Simulation summary

PBE run on WGeSi in Pmc21 (remark: doubtful: it includes the strain energy of another functional's geometry) finished: formation energy = -0.1 eV per atom
r²SCAN run on YSc2In2N5 in R-3m finished: formation energy = -1.2 eV per atom
LDA run on monoclinic SnSiO4 in Pc, No. 7 finished: formation energy = -2.4 eV per atom
PET-OMat-S (machine-learned potential) run on orthorhombic Pt2GaBi in Pmmn, No. 59 finished: formation energy = -0.4 eV per atom
PBEsol run on trigonal Hg2Sb2Te5 in P-3m1, No. 164, P-3m1 order with 43% unlike pairs finished: formation energy = -0.1 eV per atom
PBEsol run on tetragonal TaMo2 in I4/mmm, No. 139 finished: formation energy = -0.2 eV per atom
r²SCAN run on In2PCl in Pmn21 (remark: doubtful: it includes the strain energy of another functional's geometry) finished: formation energy = -0.6 eV per atom
optB88-vdW run on tetragonal SnSiGe2 in P-4m2, No. 115 finished: formation energy = 0.1 eV per atom
PBEsol run on WMoS3Se, two-dimensional (2D) nanosheet finished: formation energy = -0.9 eV per atom
PBE run on hexagonal TaMoN2 in P-6, No. 174 finished: formation energy = -1.0 eV per atom
MACE-MPA-0 (machine-learned potential) run on orthorhombic TaNb3AsP3 in Pmm2, No. 25 finished: formation energy = -0.9 eV per atom
vdW-DF-cx run on orthorhombic Ba2SrHf3O9 in Pmm2, No. 25 (remark: doubtful: it includes the strain energy of another functional's geometry) finished: formation energy = -3.8 eV per atom